DFT results

Hf4ZrRh [P4/mmm] by r²SCAN → electron-phonon resistivity at 300 K 48.9 uOhm cm
HfZrC2 [Pmmn] by r²SCAN → electron-phonon resistivity at 300 K 15.7 uOhm cm
ZrIr2Li [P4/mmm] by r²SCAN → electron-phonon resistivity at 300 K 20.6 uOhm cm
Sc6In2O [#225] by GGA-PBEsol → electron-phonon resistivity at 300 K 48.8 uOhm cm